DFT results

Cs2SnCl4I2 (space group I4/mmm); WC (remark: doubtful: it includes the strain energy of another functional's geometry); formation energy -1.4 eV/atom
ordered InSe0.5S0.5 (space group Cm); DFT-LDA; formation energy -0.5 eV/atom
layered perovskite K2SrTa2O7; HSE; formation energy -2.8 eV/atom
Zr4Mo7Ge6 (space group Im-3m); MACE-MPA-0 (machine-learned potential); formation energy -0.3 eV/atom
CoAg3 (space group Pm-3m); PET-OMat-S (machine-learned potential); formation energy 0.3 eV/atom
HfIrAu (space group Cmcm); rev-vdW-DF2; formation energy -0.6 eV/atom
In3Au2Sb5 (space group C2/m); TM (remark: doubtful: it includes the strain energy of another functional's geometry); formation energy 0.0 eV/atom
ordered Ga0.125Al0.875P0.25As0.75 (space group Pm); PET-OMAD-S (machine-learned potential); formation energy -0.4 eV/atom
ordered Co3Al2.5Ga1.5 (space group Pm), 58% unlike-species pairs, Pm ordering; HSE (remark: doubtful: it includes the strain energy of another functional's geometry); formation energy -0.2 eV/atom
RuPt6Ag3 (space group P3m1); MACE-MPA-0 (machine-learned potential); formation energy 0.0 eV/atom
Ni3GeSi2 (space group Pmm2); LAK (remark: doubtful: it includes the strain energy of another functional's geometry); formation energy -0.2 eV/atom
Sb2AlNAs2 (space group P-3m1); OFR2; formation energy 0.2 eV/atom
BaYCuS2Te (space group Cmcm); GGA-PBEsol; formation energy -1.6 eV/atom
cobalt disilicide (space group P6/mmm); HSE (remark: doubtful: it includes the strain energy of another functional's geometry); formation energy 0.6 eV/atom [observed: CoSi2 (Fm-3m): formation enthalpy = -99 kJ/mol (298 K)]
CoCuSn6 (space group R-3); optPBE-vdW; formation energy 0.1 eV/atom
Y3Tl (space group Pm-3m); PET-OMat-S (machine-learned potential); formation energy -0.2 eV/atom